Computed values

Formula & System & Functional & Remark & Result \\
\hline
the reaction CH3C(CH2)CHC(CH3)CH2O* → CH3C(CH)CHC(CH3)CH2O* + H* on Ru(0001) & - & rev-vdW-DF2 & this method missed its lab check & activation energy from the adsorbed reactant 0.38 eV \\
reaction Al(C2H5)2(acac)* → Al(C2H5)(acac)* + C2H5* on Al-terminated θ-CuAl2(001) & acac: acetylacetonate & optB88-vdW//rev-vdW-DF2 & the same calculation in rev-vdW-DF2 missed its lab check & activation energy from the adsorbed reactant 0.78 eV; TS energy vs. gas-phase reactant -1.44 eV \\
transfer of the CH3C(O)CHC(CH2)O ligand from adsorbed Mo(CH3C(O)CHC(CH2)O) to the Mo(111) surface, giving Mo* and CH3C(O)CHC(CH2)O* & - & RPBE//rev-vdW-DF2 & the barrier may be far too high, as the path may not begin at the reactant's lowest pose & activation energy from the adsorbed reactant 0.29 eV \\
the reaction CH2NH* → CH2* + NH* on Si-terminated C54-TiSi2(111) & - & RPBE//rev-vdW-DF2 & - & activation energy from the adsorbed reactant 1.25 eV; TS energy vs. gas-phase reactant 0.27 eV \\
Al(C2H5)2I* → Al(C2H5)2* + I* on the Al-terminated Al3Ta(110) surface & - & r2SCAN+rVV10//rev-vdW-DF2 & the same calculation in rev-vdW-DF2 missed its lab check; the top lies below the separated reactants or products & activation energy from the adsorbed reactant 0.28 eV; TS energy vs. gas-phase reactant -1.66 eV \\
the reaction Mo(NH)F2* → Mo(NH)F* + F* on Mo/N-terminated β-Mo2N(001) & - & rev-vdW-DF2 & this method missed its lab check & activation energy from the adsorbed reactant 0.44 eV \\
the reaction cyclo[C(CH3)(SiH3)CHCHCHCH]* → (MeCp)* + SiH3* on Sc/Si-terminated ScSi(010) (axes c < a < b) & - & rev-vdW-DF2 & this method missed its lab check; the program warned about an electronic state; it probably has a faster way to split & activation energy from the adsorbed reactant 0.44 eV; TS energy vs. gas-phase reactant -1.67 eV \\
Ir(CH2CHCH2)2* dissociation to Ir(CH2CHCH2)(CH2CCH2)* + H* at the (111) surface of iridium & - & r2SCAN+rVV10//rev-vdW-DF2 & the same calculation in rev-vdW-DF2 missed its lab check; the barrier may be far too high, as the path may not begin at the reactant's lowest pose & activation energy from the adsorbed reactant 0.50 eV \\
dissociation of adsorbed CNH2 to adsorbed NH2 and C on the Rh(111) surface with atomic carbon preadsorbed at a coverage of 4.0 nm⁻² & 1.01 nm² cell & RPBE//rev-vdW-DF2 & the layer rearranges into a higher form than its reference, and a lower one may exist & activation energy from the adsorbed reactant 2.10 eV; activation energy of the reverse reaction from the separately adsorbed products 0.99 eV; E_TS(covered) − E_TS(clean), both relative to the gas phase 0.39 eV \\
the reaction HCOO* → HCO* + O* on Co(0001) & - & r2SCAN+rVV10//rev-vdW-DF2 & the same calculation in rev-vdW-DF2 missed its lab check & activation energy from the adsorbed reactant 0.85 eV \\
surface reaction W(CO)2_ads → W(CO)_ads + CO_ads on tetragonal WSi2(112), Si termination & - & rev-vdW-DF2 & this method missed its lab check & activation energy from the adsorbed reactant 1.37 eV \\
reaction Zr(MeCp)* → Zr(cyclo[C(CH2)CHCHCHCH])* + H* on Si-terminated ZrSi2(021) (axes c < a < b) & - & r2SCAN+rVV10//rev-vdW-DF2 & the same calculation in rev-vdW-DF2 missed its lab check; the barrier may be too low, as DFT didn't follow the whole path & activation energy from the adsorbed reactant 1.31 eV \\
AlH(CH3)2F(ads) → Al(CH3)2F(ads) + H(ads) on IrAl(110) with mixed Al/Ir termination & - & RPBE//rev-vdW-DF2 & a bond is so stretched that an adsorbate may be little more than its pieces & activation energy from the adsorbed reactant 0.13 eV \\
the reaction CH3NH* → CH3N* + H* on Si-terminated PtSi(011) (axes b < a < c) & - & optB88-vdW//rev-vdW-DF2 & the same calculation in rev-vdW-DF2 missed its lab check & activation energy from the adsorbed reactant 1.82 eV \\
reaction TaCpN* → TaN* + (Cp)* on N-terminated ε-TaN(10-11) & - & optB88-vdW//rev-vdW-DF2 & the same calculation in rev-vdW-DF2 missed its lab check & activation energy from the adsorbed reactant 2.41 eV \\
scission of surface-bound CH2OH into surface-bound CH2 and OH on the Ni/Si termination of NiSi(111) & - & RPBE//rev-vdW-DF2 & - & activation energy from the adsorbed reactant 0.65 eV \\